Calculated properties

Q: What does r²SCAN+rVV10 give for a ferroelectric Pca2_1 Hf0.5Zr0.5O2(111) film sandwiched between Ru(0001) electrodes under short-circuit conditions (6 cation planes thick, ordered alloy, hcp Ru strained to fit the film, abrupt single-domain model, polarization counted from cubic fluorite, polarized from bottom to top, with one O vacancy just under cation plane 3 from the bottom (by its place in the cubic fluorite), on a site that is threefold in the bulk, one per 45 Å², neutral cell) (remark: not checked against measurements; includes a change in the film far from the defect)?
A: The uncorrected E_vac relative to O2 at 0 K is 6.53 eV.

Task: estimate the RPBE on r²SCAN+rVV10 geometries result for a ferroelectric Pca2_1 Hf0.5Zr0.5O2(001) film sandwiched between Mo(110) electrodes under short-circuit conditions (8 cation planes thick, ordered alloy, bcc Mo strained to fit the film, abrupt single-domain model, polarization counted from cubic fluorite, polarized from bottom to top, with one O vacancy between cation planes 3 and 4 from the bottom, on a site that is threefold in the bulk, one per 79 Å², neutral cell) (remark: not checked against measurements; the defect is spread over several sites; includes a change in the film far from the defect).
Answer: uncorrected E_vac relative to O2 at 0 K 5.15 eV